DFT results

a free-standing (110) film of 8 cation layers cut from monoclinic (P21/c) HfO2, with 5 H2O taken up on each face per 38 Å² cell; r2SCAN+rVV10 (remark: not checked against measurements; some molecules are loosely bound and turn easily; sensitive to the arrangement of H; the k-mesh can miss a band edge); ionisation energy (mean of both faces) 6.74 eV; electron affinity (mean of both faces) 1.96 eV; computed band gap (counting any surface states) 4.77 eV
a free-standing (001) film of 7 cation layers cut from tetragonal (P42/nmc) Hf0.5Zr0.5O2, indexed on a 3.6 × 3.6 × 5.2 Å cell, Hf and Zr in alternate planes, bare; one-shot HSE06 on r2SCAN+rVV10 orbitals and geometries (remark: not checked against measurements; the k-mesh can miss a band edge); ionisation energy (mean of both faces) 8.39 eV; electron affinity (mean of both faces) 3.08 eV; computed band gap (counting any surface states) 5.30 eV
slab model of the monoclinic ZrO$_2$ ($\bar{1}$11) surface (P21/c, free-standing, 10 cation layers), clean surface; one-shot HSE06 on r2SCAN+rVV10 orbitals and geometries (remark: not checked against measurements; the k-mesh can miss a band edge); ionisation energy (mean of both faces) 7.60 eV; electron affinity (mean of both faces) 2.57 eV; computed band gap (counting any surface states) 5.03 eV